DFT results

the gas-phase oxidative addition Ru(CH2CHCH2)2 + H2 → RuH2(CH2CHCH2)2
functional: ωB97X-D3(BJ)
Hirshfeld charge of Ru in the first reactant: 0.36 e
interatomic distance of the second reactant's H–H bond involved in the reaction: 0.76 Å
MBO(H–H) for the reacting bond in the second reactant: 1.00

gas-phase dissociative ionization e⁻ + tBuOH → (CH3)2COH⁺ + CH3 + 2 e⁻, parent molecule: tert-butanol
functional: B2GP-PLYP-D3(BJ)//ωB97X-D3(BJ)
remark: this method's mean absolute error is over its lab check's limit
thermochemical threshold Eth(0 K): 9.62 eV

wet-etch reaction in which aqueous NH2O⁻ breaks the Ge-Ge bond of germanium modeled as a Ge(GeH3)(OH)2-GeH3 cluster, 3 additional explicit water molecules, 1 M etchant, associative mechanism
functional: ωB97M-V/C-PCM//B3LYP-D4
remark: this method missed its lab check
Gibbs energy change ΔG for forming the prereaction complex from the separated reactants at 25 °C: -16.2 kJ mol⁻¹
relative free energy ΔG of the adduct IM1 at 25 °C (separated reactants taken as zero): -4.7 kJ mol⁻¹
ΔG_TS2 (Ge-Ge breaking, T = 25 °C, relative to the free reactants): 37.3 kJ mol⁻¹
Gibbs energy of the 2nd intermediate with respect to the infinitely separated reactants at 25 °C (bond ruptured, new group attached to the centre): 30.8 kJ mol⁻¹
G_rel of the 3rd TS (H transfer, T = 25 °C, zero at separated reactants): 51.2 kJ mol⁻¹
Gibbs free energy of the product complex relative to the separated reactants at 25 °C: -10.7 kJ mol⁻¹

SiHOC(CF3)(CHC(CF3)(O))* → hfac* + SiH* on Ir(111), hfac: hexafluoroacetylacetonate
functional: RPBE//rev-vdW-DF2
activation energy from the adsorbed reactant: 0.35 eV

wet-etch reaction in which aqueous OH⁻ breaks the Ge-Ge bond of germanium modeled as a Ge(GeH3)2(OH)-GeH3 cluster, 3 additional explicit water molecules, 1 M etchant, associative mechanism
functional: ωB97M-V/C-PCM//B3LYP-D4
remark: this method missed its lab check
Gibbs energy change ΔG for forming the prereaction complex from the separated reactants at 25 °C: 11.5 kJ mol⁻¹
ΔG_TS1 referenced to the separate reactants (Ge–O bond making and H transfer, T = 25 °C): 28.2 kJ mol⁻¹
relative free energy ΔG of the adduct IM1 at 25 °C (separated reactants taken as zero): 27.8 kJ mol⁻¹
ΔG_TS2 (Ge-Ge breaking, T = 25 °C, relative to the free reactants): 51.3 kJ mol⁻¹
Gibbs energy of the 2nd intermediate with respect to the infinitely separated reactants at 25 °C (bond ruptured, new group attached to the centre): 41.8 kJ mol⁻¹
G_rel of the 3rd TS (H transfer, T = 25 °C, zero at separated reactants): 75.9 kJ mol⁻¹

reaction Ru(Me-amd)2(CO)2(g) + 4 HCOOH(g) → Ru(s) + 4 HCN(g) + 10 CO(g) + 11 H2(g), Me-amd: N,N'-dimethylacetamidinate
functional: optB88-vdW//rev-vdW-DF2
remark: this method missed its lab check, putting depositions too far uphill
reaction energy (electronic): 18.40 eV
ΔG at 200 °C with each gas at 1 bar: 2.12 eV
ΔG at 300 °C with each gas at 1 bar: -0.62 eV
ΔG at 400 °C with each gas at 1 bar: -3.38 eV

InP (indium phosphide) in #216, C substituting for In at the P core of a 30° Shockley partial, Burgers vector 1/6⟨112⟩, line along ⟨110⟩, glide plane (111), core structure: glide set, with its core atoms paired along the line, one defect per 16.7 Å of line
functional: HSE06 on r2SCAN geometries
remark: not checked against measurements
most stable charge state at the dislocation core with the Fermi level at mid-gap: 0.00 e
ground-state charge of the defect in bulk material away from the dislocation, EF at the middle of the band gap: 1 e
(0/-1) transition level above the bulk valence band maximum for the defect at the dislocation core: 0.93 eV
Fermi level above the bulk VBM at which the defect in the bulk changes between charge states +1 and 0: 1.07 eV
Fermi level above the bulk VBM at which the defect in the bulk changes between charge states 0 and -1: 1.28 eV

a-HfO2 (6.7 OH/nm²), reaction O-[C3H9Si]* + Hf(NMe2)4 → O-Hf(NMe2)3* + [C3H9Si]NMe2 (Hf(NMe2)4 = tetrakis(dimethylamido)hafnium) at a full inhibitor layer of (diethylamino)trimethylsilane (bound by SiMe3(NEt2) + H* → SiC3H9* + C4H11N; 2.5 per nm²), 1.19 nm² surface unit cell, gas-phase pressure of 10 Pa
functional: transition-state theory on optB88-vdW//r2SCAN+rVV10
remark: not checked against measurements; an unconfirmed saddle; one patch of a glass that a learned potential made; other bonds change too; with estimated vibrations
log10(k/s⁻¹) from the adsorbed state at 250 °C: -10.4

a-SiO2 (4.1 OH/nm²), reaction O-[C3H9Si]* + AlCl3 → O-AlCl2* + [C3H9Si]Cl at a full inhibitor layer of (dimethylamino)trimethylsilane (bound by SiMe3(NMe2) + H* → SiC3H9* + C2H7N; 2.8 per nm²), cell footprint 1.45 nm²
functional: optB88-vdW//r2SCAN+rVV10
remark: not checked against measurements; one patch of a glass that a learned potential made; the slab has a lower form
transition-state energy relative to the separated reactants: 0.18 eV
energy barrier with respect to the adsorbed state: 1.07 eV
reaction energy with the products still adsorbed, referenced to the separated reactants: -0.45 eV
overall reaction energy, separated reactants to separated products: 0.14 eV

gaseous GaF3(AsH3)
functional: PBE0-D3(BJ)
d_Ga-F (central atom-ligand bond): 1.744 Å
d_Ga-As (central atom-ligand bond): 2.570 Å
intrinsic atomic orbital partial charge on the central gallium: 1.36 e
QTAIM charge on the central Ga: 1.98 e

gas-phase dissociative ionization e⁻ + HiPr-amd → iPr-amd + H⁺ + 2 e⁻, parent molecule: N,N'-diisopropylacetamidine
functional: PBE0-D3(BJ)//ωB97X-D3(BJ)
thermochemical threshold Eth(0 K): 17.58 eV

gas-phase ion-pair formation e⁻ + ZrCpF3 → ZrF3⁺ + Cp⁻ + e⁻
functional: PBE0-D3(BJ)//ωB97X-D3(BJ)
remark: not checked against measurements
thermochemical threshold Eth(0 K): 10.27 eV

oxygen vacancy near the a-HfO2/a-InGaZnO4 interface, distance to interface 1 = 4.3 Å, in a-HfO2, Hf coordination number 3, EF − E_VBM(a-InGaZnO4) = 0, μ from the O2 molecule
functional: r²SCAN
remark: one site in one model; a nearby site is lower; a lower state of another sort isn't counted; includes a wider rearrangement of the stack; a lower structure may be missing; not checked against measurements
formation energy of the defect with charge q = +2: 0.00 eV

amorphous oxide with a metal composition of In:Ga:Zn = 2:1:1, In atom (with a share of the trapped electrons; neighbours O at 2.12, 2.18, 2.20 and 2.33 Å; nearest metal In at 2.98 Å; 1.92 Å from the defect) at an O vacancy (charge 0; the missing O was bonded to 4 In; nearest metals In at 1.7 Å, In at 1.9 Å, In at 2.4 Å, In at 2.7 Å and In at 3.6 Å)
functional: r2SCAN ΔSCF
remark: not checked against measurements; a learned potential made the glass
In 3d core-level binding energy shift relative to the In average in the defect-free film: 0.01 eV

N2 on p(2×1)-O/Mo(110), 0.5 ML O in threefold hollows, coverage 0.89 × 10¹⁴ cm⁻², molecular state
functional: vdW-DF2
remark: not checked against measurements
E_ads (negative for stable adsorption): -0.12 eV

a free-standing (100) film of 6 cation layers cut from antipolar orthorhombic (Pbca) Hf0.5Zr0.5O2, indexed on a 10.0 × 5.2 × 5.1 Å cell, Hf and Zr in alternate planes, with 2 H2O taken up on each face per 27 Å² cell
functional: one-shot HSE06 on r2SCAN+rVV10 orbitals and geometries
remark: this method missed its lab check; sensitive to the arrangement of H; the k-mesh can miss a band edge
ionisation energy from the bulk band edge (mean of both faces): 8.10 eV

cadmium-doped ZrO2 in the polar Pca2_1 phase, Cd on 3.12% of cation sites with compensating V_O on 1.56% of O sites, zero stress, single Zr31CdO63 SQS, lowest-energy unconstrained switching path found, 32 f.u. reversed
functional: r2SCAN+rVV10
remark: not checked against measurements
ferroelectric switching energy barrier: 28.4 meV per formula unit

the reaction NiCp2(g) + 2 SiH4(g) → NiSi2(s) + 2 CpH(g) + 3 H2(g)
functional: optB88-vdW//rev-vdW-DF2
remark: this method missed its lab check, putting depositions too far uphill
reaction energy (electronic): -2.04 eV
ΔG at 200 °C with each gas at 1 bar: -3.06 eV
ΔG at 300 °C with each gas at 1 bar: -3.27 eV
ΔG at 400 °C with each gas at 1 bar: -3.49 eV

titanium-doped, cation-deficient Zn0.67Mg0.33O, hexagonal BN-like polymorph with planarity enforced, 2.08% dopant and 2.08% compensating vacancies on cation sites, zero stress, one Zn30Mg16TiO48 special quasirandom structure (SQS)
functional: r2SCAN+rVV10
effective coordination number of zinc: 4.6
average length of bonds to Zn: 2.032 Å
effective coordination number of magnesium: 4.8
average length of bonds to Mg: 2.026 Å
effective coordination number of titanium: 4.6
average length of bonds to Ti: 1.895 Å

IrAl (CsCl prototype), Σ5 (310)[001] symmetric tilt GB, Co on Ir site, one segregated atom for every 0.85 nm² of boundary
functional: RPBE
remark: not checked against measurements
solute-induced change in the work of separation per solute atom in the Rice-Wang model, lowest-energy site on either fracture surface (negative = embrittling): 0.14 eV

Cu2O(100) model of the Cu native oxide, with 5.6 bridging OH sites per nm², reaction RuCpEt(CO)2 → Ru(C5H5)Et(CO)* + CO (RuCpEt(CO)2 = dicarbonyl(cyclopentadienyl)(ethyl)ruthenium), 1.43 nm² surface unit cell, gas-phase pressure of 10 Pa
functional: transition-state theory on optB88-vdW//r2SCAN+rVV10
remark: r2SCAN+rVV10 missed its lab check on sticking probabilities; a lower path may exist; with estimated vibrations
log10 of the net rate per site in s⁻¹ at 150 °C, for this reaction in the absence of competing ones: -12.1
log10 of the net rate per site in s⁻¹ at 250 °C, for this reaction in the absence of competing ones: -10.2
log10 of the net rate per site in s⁻¹ at 350 °C, for this reaction in the absence of competing ones: -8.8
log10 of the net rate per site in s⁻¹ at 450 °C, for this reaction in the absence of competing ones: -7.8

NO adsorbate on a fluorinated α-Al2O3(0001) slab, 15.3 bridging F atoms/nm², coverage 0.73 × 10¹⁴ cm⁻², molecular state
functional: r2SCAN+rVV10
q_ads (Bader, net): 0.00 e
adsorption-induced vacuum level shift: 0.00 eV
absolute net spin population of the adsorbate from Hirshfeld analysis: 0.99 μ_B

amorphous In-Ga-Zn oxide (In:Ga:Zn = 5:1:3), O atom (bonded to 1 In, 2 Ga and 1 Zn; 2.63 Å from the defect) at an O vacancy holding one H (charge +1; as H on metal; the missing O was bonded to 3 In and 1 Zn; nearest metals Zn at 1.8 Å, In at 2.2 Å, In at 2.3 Å, In at 2.5 Å and In at 3.6 Å)
functional: r²SCAN
remark: not checked against measurements; a learned potential made the glass; without the cell's charged background, about 0.2 eV higher per unit of positive charge; with the core hole its sign may differ
ΔEB(O 1s, initial state) with respect to the pristine-film O average: 1.14 eV
initial-state O 1s core-level binding energy shift relative to the same atom in the defect-free structure: 0.37 eV

gas-phase dissociative electron attachment e⁻ + Ni(dmap) → Ni⁻ + dmap, dmap: 1-dimethylamino-2-propoxo
functional: PBE0-D3(BJ)//ωB97X-D3(BJ)
remark: not checked against measurements; the double hybrid and the other functionals disagree
thermochemical threshold Eth(0 K): 2.41 eV